Calculated properties

| Formula | Symmetry | Functional | Remark | Result |
|---|---|---|---|---|
| trigonal CaSb<sub>4</sub>Te<sub>7</sub> | P-3m1, trigonal | r2SCAN+rVV10 | - | elastic constant (C11) 74.0 GPa; elastic constant (C12) 19.3 GPa; elastic constant (C13) 19.9 GPa; elastic constant (C33) 37.0 GPa; elastic constant (C44) 22.2 GPa; elastic constant (C14) 10.9 GPa |
| tetragonal Ba<sub>2</sub>CaAg<sub>2</sub> | P4/mbm, tetragonal | DFT (r2SCAN) | - | elastic constant (C11) 30.5 GPa; elastic constant (C12) 16.4 GPa; elastic constant (C13) 19.3 GPa; elastic constant (C33) 34.3 GPa; elastic constant (C44) 15.4 GPa; elastic constant (C66) 12.9 GPa |
| tetragonal YRh<sub>4</sub>CuGa<sub>2</sub> | P4/mmm, tetragonal | DFT (r2SCAN) | - | elastic constant (C11) 274 GPa; elastic constant (C12) 116 GPa; elastic constant (C13) 140 GPa; elastic constant (C33) 252 GPa; elastic constant (C44) 70.5 GPa; elastic constant (C66) 64.3 GPa |
| monoclinic ZnCr<sub>2</sub>O<sub>6</sub> | C2/m, monoclinic | r2SCAN+U | - | elastic constant (C46) -13.8 GPa |
| monoclinic Sr<sub>8</sub>MgAu<sub>2</sub> | C2/m, monoclinic | DFT (r2SCAN) | elastically unstable | elastic constant (C11) 31.0 GPa; elastic constant (C12) 15.6 GPa; elastic constant (C13) 15.9 GPa; elastic constant (C22) 33.2 GPa; elastic constant (C23) 7.8 GPa; elastic constant (C33) 30.8 GPa |
| LaMn4Al8 | I4/mmm | DFT (r2SCAN) | - | elastic constant (C11) 223 GPa; elastic constant (C12) 22.6 GPa; elastic constant (C13) 32.5 GPa; elastic constant (C33) 178 GPa; elastic constant (C44) 69.3 GPa; elastic constant (C66) 56.4 GPa |
| monoclinic TaWAl<sub>2</sub> | Pm, monoclinic | DFT (r2SCAN) | - | elastic constant (C11) 373 GPa; elastic constant (C12) 123 GPa; elastic constant (C13) 94.7 GPa; elastic constant (C22) 317 GPa; elastic constant (C23) 107 GPa; elastic constant (C33) 326 GPa |
| triclinic C<sub>30</sub>H<sub>34</sub> | P-1, triclinic | r2SCAN+rVV10 | - | elastic constant (C44) 7.2 GPa; elastic constant (C55) 7.7 GPa; elastic constant (C66) 3.6 GPa; elastic constant (C14) 0.6 GPa; elastic constant (C15) -0.8 GPa; elastic constant (C16) -0.6 GPa |
| trigonal Ba<sub>3</sub>SrPt<sub>2</sub>O<sub>9</sub> | P-3m1, trigonal | DFT (r2SCAN) | - | elastic constant (C11) 204 GPa; elastic constant (C12) 90.1 GPa; elastic constant (C13) 87.7 GPa; elastic constant (C33) 147 GPa; elastic constant (C44) 68.0 GPa; elastic constant (C14) -10.4 GPa |
| defect chalcopyrite CdAl<sub>2</sub>S<sub>4</sub> | - | DFT (r2SCAN) | - | elastic constant (C11) 64.2 GPa; elastic constant (C12) 29.2 GPa; elastic constant (C13) 37.1 GPa; elastic constant (C33) 60.1 GPa; elastic constant (C44) 34.8 GPa; elastic constant (C66) 30.6 GPa |
| Y3RuRh2 | Cmmm | DFT (r2SCAN) | - | elastic constant (C11) 179 GPa; elastic constant (C12) 98.5 GPa; elastic constant (C13) 77.7 GPa; elastic constant (C22) 179 GPa; elastic constant (C23) 78.2 GPa; elastic constant (C33) 198 GPa |
| triclinic (NH<sub>4</sub>)<sub>2</sub>In<sub>2</sub>B<sub>2</sub>P<sub>4</sub>O<sub>16</sub>(OH)<sub>2</sub> | P-1, triclinic | DFT (r2SCAN) | - | elastic constant (C44) 36.1 GPa; elastic constant (C55) 37.3 GPa; elastic constant (C66) 43.9 GPa; elastic constant (C14) -8.6 GPa; elastic constant (C15) -0.4 GPa; elastic constant (C16) -1.4 GPa |